DFT results

crystal; space group; case; functional; remark; result; measured
cubic Tb-Au-Cu compound TbAuCu₄; F4̄3m; -; GGA-PBE; -; unit cell dimension a 7.157 angstrom; a = 7.175 Å (AuBe5 type)
trigonal ordered In₀.₇₅Ga₀.₂₅N; P3m1; sulfur on the nitrogen site (S_N) (site 2 of 4), 1 in 16; GGA-PBEsol; -; "unit cell dimension a 3.481 angstrom; lattice parameter c 11.43 angstrom; average distance from the dopant site to its 4 nearest neighbors 2.383 angstrom; atomic volume change ΔΩ/Ω0 3.656 %"; -
trigonal S; P3₂21; -; GGA-PBE; -; "unit cell dimension a 5.169 angstrom; lattice parameter c 4.407 angstrom"; -
tetragonal zinc chromium oxide (ZnCr₂O₄); I4₁/amd; fluorine on the oxygen site (F_O), 1 in 16; GGA-PBE; -; "unit cell dimension a 6.008 angstrom; lattice parameter c 8.330 angstrom; average distance from the dopant site to its 4 nearest neighbors 2.172 angstrom; atomic volume change ΔΩ/Ω0 1.694 %"; -
SnSiS2Se2; C2; Bi substituting for Si, under +3% of biaxial strain in the (001) plane ({110} on the underlying tetragonal axes), 1 in 5; GGA-PBEsol; -; "unit cell dimension a 8.186 angstrom; unit-cell parameter b 9.732 angstrom; lattice parameter c 5.742 angstrom; average distance from the dopant site to its 4 nearest neighbors 2.662 angstrom; atomic volume change ΔΩ/Ω0 1.858 %"; -
hexagonal titanium aluminum carbide (TiAl₃C₃); P6₃/mmc; nitrogen on the carbon site (N_C) (3-fold site), 1 in 18; GGA-PBE; -; "unit cell dimension a 3.309 angstrom; lattice parameter c 16.33 angstrom; average distance from the dopant site to its 3 nearest neighbors 1.933 angstrom; atomic volume change ΔΩ/Ω0 -0.071 %"; -
NiPd; P-3m1; Cu substituting for Pd (next to 3 Ni and 9 Pd), 16.7% Cu; GGA-PBE; -; "unit cell dimension a 2.661 angstrom; lattice parameter c 12.76 angstrom; average distance from the dopant site to its 12 nearest neighbors 2.628 angstrom; atomic volume change ΔΩ/Ω0 -2.133 %"; -
orthorhombic ordered Sn₀.₅Ge₀.₅; Imm2; -; GGA-PBE; -; "unit cell dimension a 4.391 angstrom; unit-cell parameter b 14.37 angstrom; lattice parameter c 7.601 angstrom; mass density 5.301 g/cc; mean nearest-neighbor separation 2.606 angstrom; average nearest-neighbor distance around Ge (CN = 4) 2.638 angstrom"; -
rhombohedral scandium indium oxide (ScInO₃); R3̄; -; GGA-PBE; -; "unit cell dimension a 5.474 angstrom; lattice parameter c 14.58 angstrom"; -
MnBiSbTe4; -; sheet; GGA-PBEsol; -; "unit cell dimension a 4.225 angstrom; geometric thickness (center to center of the outermost atoms) 10.66 angstrom"; -
HfZrO4; Pc; La substituting for Zr, 1 in 4; r2SCAN meta-GGA; -; "unit cell dimension a 5.221 angstrom; unit-cell parameter b 5.248 angstrom; lattice parameter c 5.447 angstrom; average distance from the dopant site to its 7 nearest neighbors 2.417 angstrom; atomic volume change ΔΩ/Ω0 6.025 %"; -
orthorhombic barium scandium sulfide (Ba₃Sc₂S₆); Fmmm; strontium on the barium site (Sr_Ba) (13-fold site), 1 in 9; GGA-PBEsol; -; "unit cell dimension a 6.907 angstrom; unit-cell parameter b 6.915 angstrom; lattice parameter c 24.54 angstrom; average distance from the dopant site to its 13 nearest neighbors 3.500 angstrom; atomic volume change ΔΩ/Ω0 -0.661 %"; -
epsilon-H₂Zr; I4/mmm; oxygen on the hydrogen site (O_H), 1 in 32; r2SCAN meta-GGA; -; "unit cell dimension a 3.497 angstrom; lattice parameter c 4.553 angstrom; average distance from the dopant site to its 6 nearest neighbors 2.180 angstrom; atomic volume change ΔΩ/Ω0 1.329 %"; -
CrSi; P213; -; GGA-PBEsol; -; "unit cell dimension a 4.547 angstrom; mass density 5.657 g/cc; mean nearest-neighbor separation 2.285 angstrom; minimum atomic pair distance r_min 2.285 angstrom"; a = 4.62 Å (B20 (FeSi type)), density = 5.38 g/cm³ (B20)
NaBiF6; Fm-3m; -; r2SCAN meta-GGA; doubtful; unit cell dimension a 8.508 angstrom; -
triclinic ordered Ga₀.₅Al₁.₅O₃; P1; -; r2SCAN meta-GGA; -; "unit cell dimension a 2.932 angstrom; unit-cell parameter b 5.679 angstrom; lattice parameter c 6.131 angstrom"; -
Y2PdNiBi2; R3m; -; GGA-PBEsol; -; "unit cell dimension a 4.603 angstrom; lattice parameter c 22.55 angstrom"; -
monoclinic ordered WSe₀.₂₅Te₁.₇₅; Pm; -; rev-vdW-DF2; -; "unit cell dimension a 6.070 angstrom; unit-cell parameter b 3.506 angstrom; lattice parameter c 14.03 angstrom"; -
trigonal Mo₃NbS₇Se; P3m1; -; PBE+D3(BJ); -; "unit cell dimension a 3.201 angstrom; lattice parameter c 24.15 angstrom"; -
trigonal ordered In₀.₅Ga₀.₅Sb₀.₅As₀.₅; P3m1; selenium on the antimony site (Se_Sb), 11.1% Se; DFT-LDA; -; "unit cell dimension a 4.253 angstrom; lattice parameter c 7.047 angstrom; average distance from the dopant site to its 4 nearest neighbors 2.656 angstrom; atomic volume change ΔΩ/Ω0 -0.565 %"; -
NaCl-type LaSb; -; hafnium on the lanthanum site (Hf_La), 1 in 16; GGA-PBEsol; -; "unit cell dimension a 6.404 angstrom; average distance from the dopant site to its 6 nearest neighbors 3.017 angstrom; atomic volume change ΔΩ/Ω0 -2.164 %"; -
triclinic indium gallium aluminum arsenide (InGa₂Al₃As₆); P1; silicon on the arsenic site (Si_As) (site 4 of 6), 1 in 12; GGA-PBE; -; "unit cell dimension a 4.090 angstrom; unit-cell parameter b 7.125 angstrom; lattice parameter c 10.91 angstrom; average distance from the dopant site to its 4 nearest neighbors 2.478 angstrom; atomic volume change ΔΩ/Ω0 -0.169 %"; -
monoclinic indium gallium scandium oxide (InGa₂ScO₆); Cm; -; GGA-PBEsol; -; "unit cell dimension a 12.92 angstrom; unit-cell parameter b 3.198 angstrom; lattice parameter c 5.985 angstrom; mass density 5.433 g/cc; mean nearest-neighbor separation 1.896 angstrom; average nearest-neighbor distance around Sc (CN = 6) 2.124 angstrom"; -
SnGe7; Cm; -; GGA-PBEsol; -; "unit cell dimension a 15.16 angstrom; unit-cell parameter b 4.094 angstrom; lattice parameter c 7.096 angstrom"; -